Calculated properties

At the HSE06 level, aluminum-site rhodium in α-Al2O3 (charge +2, spin 1, about C1 symmetry, nucleus: O with 3 Al at 1.91 to 2.08 Å and 1 Rh at 1.94 Å, 1.94 Å from the atom with the most spin) shows a ¹⁷O Fermi contact term of -2.35 MHz, a ¹⁷O anisotropic HFCC A_aniso (A∥ = A_iso + 2A_aniso) of -4.21 MHz, a ¹⁷O quadrupole coupling constant of -4.52 MHz, an EFG asymmetry parameter η of 0.62, a site spin magnetisation (Voronoi-cell integration) of 0.073 electrons and an integrated s spin density inside the atomic PAW sphere of 0.001 electrons. According to PBEsol on HSE06 geometries, zirconium-site lanthanum neighboring oxygen-site fluorine in monoclinic ZrO2 (charge +1, spin 1/2, on the O site with 3 Zr at a mean 2.09 Å, about C1 symmetry, nucleus: O with 1 O at 2.10 Å and 4 Zr at 2.22 to 2.47 Å, 2.1 Å from the atom with the most spin) (remark: a lower, rearranged state exists) has a ¹⁷O Fermi contact term of -50.0 MHz, a ¹⁷O anisotropic HFCC A_aniso (A∥ = A_iso + 2A_aniso) of -62.1 MHz, a ¹⁷O quadrupole coupling constant of -5.80 MHz and a site spin magnetisation (Voronoi-cell integration) of 0.399 electrons. According to r²SCAN on HSE06 geometries, hafnium-site silicon neighboring oxygen-site fluorine in o-HfO2 (Pca21, no. 29) (charge 0, spin 1/2, on the O site with 3 Hf at a mean 2.10 Å, about C1 symmetry, nucleus: O with 3 Hf at 2.06 to 2.11 Å, 3.0 Å from the atom with the most spin) (remark: this charge is never the stable one; the electron may be partly the host's own; in a test radical the isotropic part was over 25% off the all-electron value) has a ¹⁷O Fermi contact term of -31.7 MHz and a ¹⁷O anisotropic HFCC A_aniso (A∥ = A_iso + 2A_aniso) of -3.85 MHz.